## CaGa₃Zn in I4mm
DFT-r2SCAN results
interband ε2 (0.5 eV): 13
interband ε2 (0.75 eV): 16
interband ε2 (1 eV): 18
interband ε2 (1.25 eV): 16
interband ε2 (1.5 eV): 21
interband ε2 (2 eV): 31

## Au₂Sc₅Si₂ in Cmce
DFT-r2SCAN results
interband ε2 (3 eV): 11
interband ε2 (5 eV): 8.0

## Au₄Ga₃Sn₃ in P3m1
DFT-r2SCAN results
interband ε2 (0.5 eV): 101
interband ε2 (0.75 eV): 55
interband ε2 (1 eV): 40
interband ε2 (1.25 eV): 43
interband ε2 (1.5 eV): 48
interband ε2 (2 eV): 29

## Au₂EuSi₂ in I4/mmm
DFT-r2SCAN results
interband ε2 (3 eV): 14
interband ε2 (5 eV): 5.9

## SrInSi in P63/mmc
DFT-r2SCAN results
interband ε2 (3 eV): 15
interband ε2 (5 eV): 5.4

## HfLa₃P₄ in Cmmm
DFT-r2SCAN results
interband ε2 (0.5 eV): 3.2
interband ε2 (0.75 eV): 0.74
interband ε2 (1 eV): 0.49
interband ε2 (1.25 eV): 2.2
interband ε2 (1.5 eV): 6.4
interband ε2 (2 eV): 8.5

## BiLa₄Te₃ in R3̄m
r2SCAN+rVV10 results
interband ε2 (3 eV): 5.8
interband ε2 (5 eV): 9.9

## Sb₄Sn₃Sr in Pnma
r2SCAN+rVV10 results
interband ε2 (0.5 eV): 3.0
interband ε2 (0.75 eV): 4.6
interband ε2 (1 eV): 6.5
interband ε2 (1.25 eV): 9.4
interband ε2 (1.5 eV): 11
interband ε2 (2 eV): 21

## HfNi9Si2 in P4/mmm
DFT-r2SCAN results
interband ε2 (3 eV): 13
interband ε2 (5 eV): 8.9

## CdIn5Ga4 in P4/mmm
DFT-r2SCAN results
interband ε2 (3 eV): 4.5
interband ε2 (5 eV): 0.95

## CeKPdSe₃ in P2₁/m
r2SCAN+rVV10 results
interband ε2 (3 eV): 4.5
interband ε2 (5 eV): 4.4

## Fe₃TaV₂ in P4/mmm
DFT-r2SCAN results
interband ε2 (0.5 eV): 131
interband ε2 (0.75 eV): 64
interband ε2 (1 eV): 38
interband ε2 (1.25 eV): 29
interband ε2 (1.5 eV): 26
interband ε2 (2 eV): 19

## Dy₄Ge₄InNi₂ in C2/m
DFT-r2SCAN results
interband ε2 (3 eV): 15
interband ε2 (5 eV): 9.2

## ScAsTe in P4/nmm
DFT-r2SCAN results
interband ε2 (0.5 eV): 40
interband ε2 (0.75 eV): 21
interband ε2 (1 eV): 16
interband ε2 (1.25 eV): 17
interband ε2 (1.5 eV): 9.0
interband ε2 (2 eV): 15

## Al₆CrHf in P4/mmm
DFT-r2SCAN results
interband ε2 (3 eV): 20
interband ε2 (5 eV): 12

## Fe₂MgRh₃ in P4/mmm
DFT-r2SCAN results
interband ε2 (3 eV): 20
interband ε2 (5 eV): 5.8